Calculated properties

Within HSE06 on r2SCAN geometries, a Zn atom (bonded to 4 O; 3.91 Å from the defect) at interstitial H (charge -1; as a hydroxyl; nearest metals In at 2.5 Å, Zn at 2.5 Å, Zn at 2.6 Å, Zn at 2.6 Å and Zn at 2.7 Å) in amorphous In-Zn oxide (In:Zn = 1:3) (remark: such values missed their lab check; a learned potential made the glass; it may ionize in a larger cell; metals trap two of the electrons, and in HSE06 such forms are almost never as stable as charge +1; includes a lasting rearrangement of the glass; the sign means little, as η is near 1) is found to have a ⁶⁷Zn quadrupole coupling C_Q (eQV_zz/h) of -23.3 MHz.

Within HSE06 on r2SCAN geometries, a Zn atom (bonded to 5 O; 3.18 Å from the defect) at an O vacancy (charge +2; the missing O was bonded to 2 In and 2 Zn; nearest metals Zn at 2.3 Å, Zn at 2.3 Å, In at 2.7 Å, In at 3.0 Å and Zn at 3.0 Å) in amorphous InZnO_x (In/Zn = 1/2) (remark: such values missed their lab check; a learned potential made the glass) is found to have a ⁶⁷Zn quadrupole coupling C_Q (eQV_zz/h) of 18.8 MHz.

Within HSE06 on r2SCAN geometries, a Zn atom (bonded to 4 O; 3.33 Å from the defect) at an O vacancy holding one H (charge -1; as H on metal; the missing O was bonded to 2 Ga and 1 Zn; nearest metals Ga at 1.4 Å, Ga at 1.6 Å, Zn at 1.7 Å, Zn at 3.2 Å and Zn at 3.3 Å) in amorphous GaZnO_x (Ga/Zn = 1/5) (remark: such values missed their lab check; a learned potential made the glass; it may ionize in a larger cell; metals trap two of the electrons, and in HSE06 such forms are almost never as stable as charge +1; the sign means little, as η is near 1) is found to have a ⁶⁷Zn quadrupole coupling C_Q (eQV_zz/h) of 14.8 MHz.

Within HSE06 on r2SCAN geometries, a Zn atom (bonded to 4 O; 3.60 Å from the defect) at an O vacancy with one H 2.4 Å away (charge -1; as H on metal; the missing O was bonded to 1 Ga and 3 Zn; the metals nearest to the vacant site are Zn at 1.6 Å, Ga at 1.8 Å, Zn at 2.0 Å, Zn at 2.5 Å and Zn at 3.5 Å) in amorphous GaZnO_x (Ga/Zn = 1/2) (remark: such values missed their lab check; a learned potential made the glass; metals trap two of the electrons, and in HSE06 such forms are almost never as stable as charge +1) is found to have a ⁶⁷Zn quadrupole coupling C_Q (eQV_zz/h) of 47.1 MHz.

Within r2SCAN with semicore states, a Zn atom (bonded to 4 O at 1.98 to 2.04 Å) in amorphous InZnO_x (In/Zn = 1/5) (quenched structure 3, no defects) (remark: such values missed their lab check; a learned potential made the glass) is found to have a ⁶⁷Zn quadrupole coupling C_Q (eQV_zz/h) of 23.2 MHz.

A Zn atom (bonded to 3 O; to 4 O without the defect; 2.40 Å from the defect) at an O vacancy (charge +2; the missing O was bonded to 4 Zn; nearest metals Zn at 2.3 Å, Zn at 2.4 Å, Zn at 2.4 Å, Zn at 3.3 Å and Zn at 3.4 Å) in non-crystalline InGaZnO4 was studied in r²SCAN (remark: such values missed their lab check; a learned potential made the glass), where its ⁶⁷Zn quadrupole coupling C_Q (eQV_zz/h) equals 56.5 MHz and its asymmetry parameter of the nuclear quadrupole interaction equals 0.17.

A Zn atom (bonded to 4 O; 2.76 Å from the defect) at interstitial H (charge +1; as a hydroxyl; nearest metals Zn at 2.4 Å, In at 2.6 Å, Zn at 2.8 Å, In at 2.9 Å and In at 2.9 Å) in amorphous InZnO_x (In/Zn = 2/1) was studied in HSE06 on r2SCAN geometries (remark: such values missed their lab check; a learned potential made the glass; the sign means little, as η is near 1), where its ⁶⁷Zn quadrupole coupling C_Q (eQV_zz/h) equals -15.5 MHz.

A Zn atom (bonded to 4 O; 3.75 Å from the defect) at an O vacancy holding one H (charge -1; as H on metal; the missing O was bonded to 3 In and 1 Zn; nearest metals In at 1.8 Å, In at 2.2 Å, Zn at 2.2 Å, In at 2.3 Å and Zn at 3.7 Å) in In-Ga-Zn oxide (amorphous, 2:1:2 metal atomic ratio) was studied in r²SCAN (remark: such values missed their lab check; a learned potential made the glass; it may ionize in a larger cell; metals trap two of the electrons, and in HSE06 such forms are almost never as stable as charge +1), where its ⁶⁷Zn quadrupole coupling C_Q (eQV_zz/h) equals -21.4 MHz and its asymmetry parameter of the nuclear quadrupole interaction equals 0.73.

A Zn atom (bonded to 3 O and 1 H; to 4 O without the defect; 1.67 Å from the defect) at an O vacancy holding two H (charge +2; as one H on metal and a hydroxyl; the missing O was bonded to 1 Ga and 3 Zn; nearest metals Zn at 1.9 Å, Zn at 2.0 Å, Zn at 2.3 Å, Ga at 3.1 Å and Zn at 3.4 Å) in amorphous In-Ga-Zn oxide (In:Ga:Zn = 2:1:3) was studied in r²SCAN (remark: such values missed their lab check; a learned potential made the glass), where its ⁶⁷Zn quadrupole coupling C_Q (eQV_zz/h) equals 11.6 MHz and its asymmetry parameter of the nuclear quadrupole interaction equals 0.56.

A Zn atom (bonded to 4 O; to 5 O without the defect; 2.79 Å from the defect) at an O vacancy (charge +2; the missing O was bonded to 1 In and 2 Zn; nearest metals In at 2.2 Å, Zn at 2.7 Å, Zn at 2.8 Å, Zn at 2.8 Å and Zn at 3.0 Å) in In-Ga-Zn oxide (amorphous, 5:1:6 metal atomic ratio) was studied in r²SCAN (remark: such values missed their lab check; a learned potential made the glass; includes a lasting rearrangement of the glass; the sign means little, as η is near 1), where its ⁶⁷Zn quadrupole coupling C_Q (eQV_zz/h) equals -26.9 MHz and its asymmetry parameter of the nuclear quadrupole interaction equals 0.92.

A Zn atom (with a share of the trapped electrons; neighbours O at 2.00, 2.01 and 2.08 Å; nearest metal Zn at 2.39 Å; 2.55 Å from the defect) at interstitial H (charge -1; as a hydroxyl; nearest metals Ga at 2.4 Å, Zn at 2.5 Å, Zn at 3.1 Å, Ga at 3.1 Å and Zn at 3.2 Å) in amorphous GaZnO_x (Ga/Zn = 2/1) was studied in r²SCAN (remark: such values missed their lab check; a learned potential made the glass; it may ionize in a larger cell; metals trap two of the electrons), where its ⁶⁷Zn quadrupole coupling C_Q (eQV_zz/h) equals -17.0 MHz and its asymmetry parameter of the nuclear quadrupole interaction equals 0.59.

Within LAK on r2SCAN geometries, a Zn atom (with a share of the trapped electrons; neighbours O at 1.94, 1.97 and 2.04 Å; nearest metal In at 2.66 Å; 1.74 Å from the defect) at an O vacancy (charge 0; the missing O was bonded to 2 In, 1 Ga and 1 Zn; nearest metals Zn at 1.7 Å, In at 2.1 Å, In at 2.1 Å, Ga at 2.5 Å and In at 3.3 Å) in amorphous In-Ga-Zn oxide (In:Ga:Zn = 1:2:1) (remark: such values missed their lab check; a learned potential made the glass; the sign means little, as η is near 1) is found to have a ⁶⁷Zn quadrupole coupling C_Q (eQV_zz/h) of -9.4 MHz and an asymmetry parameter of the nuclear quadrupole interaction of 0.89.

Within LAK on r2SCAN geometries, a Zn atom (bonded to 4 O at 1.88 to 2.04 Å) in amorphous InZnO_x (In/Zn = 1/1) (quenched structure 7, no defects) (remark: such values missed their lab check; a learned potential made the glass) is found to have a ⁶⁷Zn quadrupole coupling C_Q (eQV_zz/h) of -20.0 MHz.

A Zn atom (bonded to 3 O and 1 H; to 4 O without the defect; 1.72 Å from the defect) at interstitial H (charge -1; as H on metal; nearest metals Zn at 1.6 Å, Zn at 1.7 Å, Zn at 2.8 Å, Zn at 2.8 Å and Ga at 2.9 Å) in In-Ga-Zn oxide (amorphous, 1:3:6 metal atomic ratio) was studied in r²SCAN (remark: such values missed their lab check; a learned potential made the glass; usually not the lowest form at this charge; includes a lasting rearrangement of the glass; the sign means little, as η is near 1), where its ⁶⁷Zn quadrupole coupling C_Q (eQV_zz/h) equals -14.6 MHz and its asymmetry parameter of the nuclear quadrupole interaction equals 0.90.

Within LAK on r2SCAN geometries, a Zn atom (bonded to 5 O; 3.80 Å from the defect) at interstitial H (charge -1; as a hydroxyl; nearest metals Zn at 2.5 Å, Zn at 2.5 Å, Zn at 2.5 Å, Zn at 2.8 Å and Ga at 3.2 Å) in In-Ga-Zn oxide (amorphous, 1:1:4 metal atomic ratio) (remark: such values missed their lab check; a learned potential made the glass; it may ionize in a larger cell; metals trap two of the electrons, and in HSE06 such forms are almost never as stable as charge +1) is found to have a ⁶⁷Zn quadrupole coupling C_Q (eQV_zz/h) of 18.1 MHz.

A Zn atom (bonded to 5 O; 3.56 Å from the defect) at an O vacancy (charge 0; the missing O was bonded to 1 In, 2 Ga and 1 Zn; nearest metals In at 1.6 Å, Ga at 2.0 Å, Zn at 2.1 Å, Ga at 2.2 Å and Zn at 3.6 Å) in amorphous In-Ga-Zn oxide (In:Ga:Zn = 1:3:2) was studied in HSE06 on r2SCAN geometries (remark: such values missed their lab check; a learned potential made the glass), where its ⁶⁷Zn quadrupole coupling C_Q (eQV_zz/h) equals -18.4 MHz.